First-principles data

compound  space group  system  functional  remark  result
diffusion of the pair of substitutional Mn and a vacancy on Ru sites along the Σ5 (310)[001] symmetric tilt grain boundary in CsCl-type RuAl  -  -  PBEsol  not checked against measurements  [001] migration barrier 1.20 eV
H-covered Ge(001)-2×1  -  reaction Ge2H6(g) + H* → GeH3* + GeH4(g) (exchange with a surface group; the molecule's Ge atom gives one of its own H atoms to the leaving group, and takes the surface's) at a surface Sn atom next to Ge, 2.56 nm² cell  ωB97M-V//r²SCAN+rVV10  not checked against measurements; a lower path may exist; the path's product lies well above the lowest  backward barrier from the adsorbed products 0.68 eV
HBr adsorbed on bare Ru(10-10)  -  coverage 1.09 per nm², intact  vdW-DF2  the same calculation in r2SCAN+rVV10 missed its lab check; at best metastable, as a reacted form is lower in r2SCAN+rVV10  adsorption energy, defined as E(adsorbate/surface) − E(surface) − E(free adsorbate) -0.35 eV
low-density a-InGaZnO₄ (ρ = 4.75 g/cm³)  -  Ga atom (bonded to 4 O; 1.93 Å from the defect) at an O vacancy with one H 4.3 Å away (charge +1; as H on metal; the missing O was bonded to 2 In and 1 Ga; the metals nearest to the vacant site are Ga at 1.9 Å, In at 2.4 Å, In at 2.9 Å, Zn at 3.3 Å and Zn at 4.0 Å)  r2SCAN  not checked against measurements; a learned potential made the glass; without the cell's charged background, about 0.2 eV higher per unit of positive charge; with the core hole its sign may differ  initial-state Ga 1s core-level binding energy shift relative to the Ga average in the defect-free film 0.12 eV; change in the atom's initial-state Ga 1s binding energy on introducing the defect -0.22 eV
AlCTi₂  P6₃/mmc, #194  interstitial N atom (Nᵢ), P_N₂ = 1 bar, solid solution only, compounds not considered  r2SCAN  not checked against measurements; beyond the dilute limit, so only a formal value  log10 of the equilibrium concentration of dissolved N in atoms per host atom at 100 °C 14.5; log10 of the equilibrium concentration of dissolved N in atoms per host atom at 400 °C 5.8; log10 of the equilibrium concentration of dissolved N in atoms per host atom at 800 °C 1.8
Cl-decorated dangling bond on an As atom bonded to two Ga and one In near the interface between Al₂O₃ and the In₀.₅Ga₀.₅As(110) substrate  -  0.6 Å into the In₀.₅Ga₀.₅As from interface 1, its upper (110) face against Al₂O₃  TASK  one site in one model; a lower structure may be missing; the passivant doesn't stay bonded at the defect; the defect moves or rebonds away from this site; its depth differs with its charge; the same calculation in HSE06 missed its lab check  Et − Ev (-1/-2), In₀.₅Ga₀.₅As 0.01 eV
amorphous In-Ga-Zn oxide (In:Ga:Zn = 2:1:2)  -  O atom (bonded to 3 In; 3.34 Å from the defect) at an O vacancy (charge +2; the missing O was bonded to 2 In and 1 Ga; nearest metals Ga at 2.0 Å, In at 2.2 Å, In at 2.5 Å, Ga at 3.3 Å and Zn at 3.6 Å)  r2SCAN  not checked against measurements; a learned potential made the glass; includes a lasting rearrangement of the glass; without the cell's charged background, about 0.2 eV higher per unit of positive charge; with the core hole its sign may differ  initial-state O 1s core-level binding energy shift relative to the O average in the defect-free film 0.07 eV; change in the atom's initial-state O 1s binding energy on introducing the defect 0.40 eV
pristine (110) facet of GaP  -  reaction GaCl3(g) → GaCl2* + Cl* (dissociative adsorption; GaCl2 goes to the P atom and Cl to the Ga atom) at two bonded surface atoms (bare Ga and bare P), simulation cell of area 1.25 nm²  r²SCAN+rVV10  this method missed its lab check on barriers  Ea (from the adsorbed state) 0.83 eV; ΔE‡ relative to separated reactants -1.67 eV; Ea,rev 0.19 eV; overall activation energy (maximum energy increase from any state to any later state) 0.83 eV
monoclinic hafnium oxide  -  pair made of an interstitial Li atom and Sr replacing Hf (Liᵢ–Sr_{Hf}), spin state with total moment 1 μB for defect charge 0 and 0 μB for defect charge -1, metastable form of the defect at charge -1  r2SCAN  one charge is never the lowest (negative U); this method missed its lab check  (-1/0) defect level above the top of the valence band 0.33 eV; (-1/0) defect level below the bottom of the conduction band 4.25 eV
gaseous In(NEtMe)2  -  name: bis(ethylmethylamido)indium  binary-encounter-Bethe (BEB) theory on Hartree-Fock orbitals with an ωB97M-V threshold  this method missed its lab check; its ionization threshold is unsure  maximum total electron ionization cross section σ_max 25.0 Å²
the reaction H2* + Br* → HBr* + H* on Al-terminated D023-ZrAl3(110)  -  -  harmonic transition-state theory on optB88-vdW//rev-vdW-DF2  the same calculation in rev-vdW-DF2 missed its lab check on barriers; the saddle has no imaginary mode on a rigid slab  log10 of the site-normalized forward rate constant in s⁻¹ at unit coverages, 200 °C -6.4; log10 of the site-normalized forward rate constant in s⁻¹ at unit coverages, 300 °C -3.6; log10 of the site-normalized forward rate constant in s⁻¹ at unit coverages, 400 °C -1.6; log10 of the backward rate constant in site⁻¹ s⁻¹ at 300 °C and unit coverages 11.2
adsorbate-free rutile-type TiO₂(110)  -  ordered monolayer of the carboxylic acid C8H8O2 (R-COOH → RCOO* + H*, R = benzyl, H* on a surface anion)  r²SCAN+rVV10 on rev-vdW-DF2 geometries  this kind of calculation missed its lab check; sensitive to the slab's thickness; at one density or more, not every molecule is bonded to the surface; at one density or more, protons moved, so the layer isn't quite the equation's product  packing density with the lowest energy per molecule among 2.61, 3.49 and 5.23 2.61 molecules/nm²
aqueous-phase [Hf(C₁₀H₁₄N₂O₈)(H₂O)₂]2+  -  square antiprismatic, singlet, ligand bound by 2 amine N and 4 carboxyl O, protonated at carboxyl O ×2; ligand, in any protonation state: ethylenediaminetetraacetate  ωB97M-V/SMD//B3LYP-D4 with no outer waters  -  intrinsic atomic orbital (IAO) charge of the Hf atom 1.73 e; intrinsic atomic orbital charge on the ethylenediaminetetraacetate ligand -0.20 e; mean q_IAO per H₂O ligand 0.24 e; net atomic charge of the most positive H from IAO population analysis 0.456 e
RhSi (rhodium silicide)  Pnma, #62  V impurity, rich limits from the elemental reference phases or the onset of spontaneous vacancy formation, neglecting secondary compound phases  optB86b-vdW on r²SCAN geometries  the same calculation in r2SCAN missed its lab check; this route is in doubt  Rh-rich equilibrium activation enthalpy of diffusion via V_Rh, with its most stable site as the zero of energy 6.29 eV; activation energy for Rh-vacancy-mediated diffusion at equilibrium under Si-rich conditions, referenced to the most stable site 3.75 eV
m-HfO₂(010) clad between Pt(111) electrode layers  -  Pt atom (bonded to 1 N at 2.04 Å and 7 Pt at 2.66 to 2.96 Å; bonded to the added N; in the electrode's outer plane) at interstitial N (1.2 Å outside the electrode's outer plane) in a stack  PBEsol ΔSCF on r²SCAN geometries  atoms' shifts narrowly missed their lab check; one small model of the interface  ΔBE (Pt 4f, same atom, with defect minus without) 0.56 eV; initial-state component of the Pt 4f CLS vs. the same atom in the defect-free cell 0.67 eV; final-state term of ΔEB(Pt 4f) relative to the same atom in the defect-free model -0.11 eV
monoclinic zirconia  P2₁/c, #14  Hfᵢ migration, path: the lowest for long-range travel along one line, charge +2  PBEsol  not checked against measurements  Em 2.39 eV
CoH(PF₃)₄(g) + 4 N₂O(g) = Co(s) + 4 POF₃(g) + (1/2) H₂(g) + 4 N₂(g)  -  -  r²SCAN+rVV10//rev-vdW-DF2  this method missed its lab check, putting depositions too far uphill  ZPE-uncorrected reaction energy (electronic energies only) -11.32 eV; free energy change of the reaction at 200 °C, 1 bar of each gas -13.90 eV; free energy change of the reaction at 300 °C, 1 bar of each gas -14.38 eV; free energy change of the reaction at 400 °C, 1 bar of each gas -14.86 eV
a single Ni adatom on monolayer WS2  -  -  transition-state theory on HSE06//r²SCAN+rVV10 with r²SCAN+rVV10's prefactor  the same calculation in r2SCAN+rVV10 missed its lab check on barriers  site-to-site jump frequency per path along the easiest direction at 25 °C 0.021 s⁻¹; site-to-site jump frequency per path along the easiest direction at 100 °C 16 s⁻¹; site-to-site jump frequency per path along the easiest direction at 250 °C 33000 s⁻¹; site-to-site jump frequency per path along the easiest direction at 400 °C 2.3e+06 s⁻¹
hydroxylated α-cristobalite SiO₂(101) with 4.9 single silanols per nm²  -  etch step (*CH2)2(*O)SiF + H(g) → (*CH2)(*O)SiHF + *CH2• (H• breaking the Si-C back bond, from the Si side; CH2 in place of two of the site's O neighbours), cell area 1.63 nm²  HSE06-D3(BJ)//r²SCAN+rVV10  not checked against measurements  ΔE_ads before reaction (negative if bound) -0.05 eV
Si(111) slab with Br surface coverage of 5.2 atoms per square nanometre, built from the bare (2×2) surface with adatoms and rest atoms  -  removal of one surface atom as SiBr(g), cell area 1.53 nm²  HSE06//r²SCAN+rVV10  not checked against measurements; a rebuilt layer, which a real surface needn't reach; an upper bound  ΔE_rem (minimum over sites found, any ligands supplied by the surface) 3.20 eV
non-defective Al-O bond near the SiO₂-on-Al₀.₂₅Ga₀.₇₅N interface (polar faces)  -  0.1 Å into the amorphous SiO2 from interface 1, the metal face, (0001), of Al0.25Ga0.75N against SiO2, total charge 0, reaction: Al-O + H2 → Al-H + H-O  RPBE + transition-state theory with a kT/h prefactor  one path at one site in one model; the reactants have a lower arrangement; not checked against measurements  log10(kf/s⁻¹) with zero-point energy correction at 125 °C 6.1; log10(kf/s⁻¹) with zero-point energy correction at 400 °C 9.1
ZrC (zirconium carbide)  Fm3̄m, #225  Co replacing C (Co_{C})  PBEsol on r²SCAN geometries  not checked against measurements  solution energy of Co relative to bulk Co and diamond 4.48 eV
the gas-phase protolysis W(NH2)3Cl3 + NH3 → W(NH2)4Cl2 + HCl  -  -  ωB97X-D3(BJ)  -  entropy of reaction at 298 K and 1 bar 4.0 J/(mol K); ZPE contribution to the enthalpy of reaction -8.5 kJ/mol
AlCTa₂  P6₃/mmc, #194  vacancy-mediated migration of Re, Al-site substitutional–vacancy pair, vacancy also on the Al site  r2SCAN  this method missed its lab check  extrinsic diffusion activation energy (fixed vacancy concentration) 1.39 eV
gaseous Rh(allyl)3  -  name: tris(allyl)rhodium  G0W0@ωB97X-D3(BJ)//ωB97X-D3(BJ)  not checked against measurements  electron binding energy of occupied level 13, numbered downward from the highest with degenerate levels taken together 15.9 eV; electron binding energy of occupied level 14, numbered downward from the highest with degenerate levels taken together 16.3 eV; electron binding energy of occupied level 15, numbered downward from the highest with degenerate levels taken together 18.1 eV; electron binding energy of occupied level 16, numbered downward from the highest with degenerate levels taken together 18.6 eV; electron binding energy of occupied level 17, numbered downward from the highest with degenerate levels taken together 21.4 eV; electron binding energy of occupied level 18, numbered downward from the highest with degenerate levels taken together 24.9 eV
elementary step AlCl₃* → AlCl₂* + Cl* on RhAl(110) (Al/Rh termination, PF₃ precoverage 3.0 nm⁻²)  -  A = 1.01 nm²  RPBE//rev-vdW-DF2  the layer rearranges into a higher form than its reference, and a lower one may exist; no saddle was found on the path  top of the proposed energy profile, referenced to the adsorbed reactant 0.42 eV; highest energy on the proposed pathway, relative to the vapor-phase reactant -0.03 eV; change in energy of the proposed path's highest point on going from the clean to the covered surface, both measured from the gas 0.86 eV
bixbyite yttrium oxide  -  interstitial B atom (Bᵢ), using elemental reference phases for the atomic chemical potentials  HSE06  a lower state may be missing; not checked against measurements  ΔEf(q = -2) with the Fermi energy at the VBM 13.66 eV; ΔEf(q = -3) with the Fermi energy at the VBM 19.17 eV
P-4m2 InAlP₂ with 3.4×10²⁰ Be atoms/cm³ occupying 3.12% of the In positions  -  periodically doped ordered alloy, neutral impurities, r2SCAN cell parameters from before doping, excluding SOC  TASK on r²SCAN geometries  not checked against measurements  VBM position above EF in the charged, jellium-compensated undoped cell with the same hole count 0.155 eV
P-4m2 GaAlAs₂ with 6.8×10²⁰ Mg atoms/cm³ occupying 6.25% of the Ga positions  -  periodically doped ordered alloy, neutral impurities, r2SCAN cell parameters from before doping, excluding SOC  LAK on r²SCAN geometries  not checked against measurements  CBM-referenced Gamma-valley energy of the dopant-free host 0.143 eV; doping-induced shift of the Γ valley relative to the conduction band edge 0.044 eV; undoped-host energy of the Γ–M conduction valley 0.94 of the way from Γ toward M, measured from the CBM 0.248 eV; change on doping in the energy of the conduction valley at 0.94 of the way from Γ to M relative to the band edge 0.007 eV
amorphous gallium zinc oxide with an atomic Ga:Zn ratio of 5:1  -  Ga atom (bonded to 5 O at 1.91 to 1.98 Å), no defects, quench #7  r²SCAN with semicore states  such values missed their lab check; a learned potential made the glass  ⁷¹Ga QCC (C_Q) 22.8 MHz
F-43m InSb host with beryllium incorporated at 6.25% of the indium lattice positions (9.0×10²⁰ cm⁻³)  -  neutral dopants in a periodic supercell, lattice constants fixed at the undoped r2SCAN+rVV10 values, without SOC  TASK on r²SCAN geometries  not checked against measurements  energy of the VBM above the Fermi level for the undoped host at the same hole concentration, assuming rigid bands 0.324 eV; N(EF) of the undoped host with rigid bands at the same hole concentration 4.6e+21 per eV per cm³
shorted thin-film capacitor of wurtzite-structured Ga₀.₆₇Sc₀.₃₃N(0001) with Al-terminated NiAl(001) as top and bottom electrodes  -  t = 8 cation layers, ordered zigzag chains of minority cations, NiAl (CsCl type) strained to film, monodomain, abrupt interfaces  r²SCAN+rVV10  not checked against measurements  principal strain ε_min of the electrode constrained to the film lattice (negative if compressive) 0.2 %; maximum in-plane principal strain applied to the electrode to match the film (positive for tension) 4.1 %